DFT results

iron silicide (Fe3Si4) [C2/m, no. 12], (010)-oriented surface, t_film = 3.6 Å by MS1 -> N(E) within ~0.2 eV of EF 0.437 states/eV per atom, spin polarisation near the Fermi level -5.82 %, largest on-site spin moment 2.600 μ_B
Pt-Ni compound Pt2Ni [I4/mmm, no. 139], (100)-oriented surface, t_film = 5.4 Å by N12 -> N(E) within ~0.2 eV of EF 1.662 states/eV per atom, spin polarisation near the Fermi level -47.27 %, largest on-site spin moment 0.832 μ_B
Mg-Sc-Au compound MgSc2Au2 [P4/mbm, no. 127], (100)-oriented surface, t_film = 19.1 Å by r²SCAN+D3(BJ) (remark: doubtful: the cells may differ in a second way, such as a distortion that only some of them made, so their differences needn't come from the stated change) -> N(E) within ~0.2 eV of EF 0.679 states/eV per atom
Ta-Ru-Al compound Ta3Ru4Al [R-3m, no. 166], (11-20)-oriented surface, t_film = 6.6 Å by PBEsol -> N(E) within ~0.2 eV of EF 0.606 states/eV per atom
Ir-Co-Pt compound IrCo4Pt [P-3m1, no. 164] by GAM -> N(E) within ~0.2 eV of EF 1.041 states/eV per atom, spin polarisation near the Fermi level -61.08 %, largest on-site spin moment 1.913 μ_B
VW2CN2 (11-20) [P-6m2, no. 187], t_film = 7.1 Å by optB88-vdW -> N(E) within ~0.2 eV of EF 0.524 states/eV per atom
U-Co-Al compound U2Co2Al [P4/mbm, no. 127], (100)-oriented surface, t_film = 3.5 Å by PBEsol -> N(E) within ~0.2 eV of EF 2.007 states/eV per atom, spin polarisation near the Fermi level 27.26 %, largest on-site spin moment 0.699 μ_B
Co-In-Bi compound CoIn6Bi2 [P-62m, no. 189], (10-10)-oriented surface, t_film = 20.7 Å by r²SCAN+rVV10 (remark: doubtful) -> N(E) within ~0.2 eV of EF 0.502 states/eV per atom